Within LDA, W2NbS4Te2 [P3m1] is found to have a mean density of states in a window of roughly ±0.2 eV centred on E_F of 0.408 states/eV per atom.